Calculations on Ni3Pd (space group Fm-3m, No. 225) (at 4 GPa) with r2SCAN yield a D(E) averaged from about 0.2 eV below to about 0.2 eV above E_F of 1.006 states/eV per atom, a spin polarisation near the Fermi level of -74.06 % and a largest local spin magnetic moment μ_spin of 0.780 μB. With AM05, we obtain for ThSbS (space group P4/nmm) (remark: doubtful) a D(E) averaged from about 0.2 eV below to about 0.2 eV above E_F of 0.436 states/eV per atom. Calculations on PtCu3 (space group C2/m, No. 12) (-2.25% biaxial strain in the (100) plane, other dimensions held) with PBEsol yield a D(E) averaged from about 0.2 eV below to about 0.2 eV above E_F of 0.368 states/eV per atom, a Fermi velocity averaged over the Fermi surface of 6.581 10⁵ m/s, an elastic strain energy of 20.39 meV/atom and an average in-plane stress (σ_xx + σ_yy)/2 (tensile > 0) of -11.98 GPa. Calculations on HfTi3Si3Ge (space group Pm, No. 6) (+3.6% biaxial strain in the (010) plane) with PBEsol yield a D(E) averaged from about 0.2 eV below to about 0.2 eV above E_F of 0.375 states/eV per atom.